First-principles data

orthorhombic In2SiGeO7 (Imma, no. 74); PBEsol (remark: doubtful: the cell and its end members may not have kept one structure); energy of mixing from In2Si2O7 and In2Ge2O7 in the Fd-3m structure -1.967 meV/atom